| Formula | Space group | Functional | Elastic constant C44 [GPa] |
|---|---|---|---|
| Cd6SSe2Te3 | P3m1 | PET-OMat-S (machine-learned potential) | 11.88 |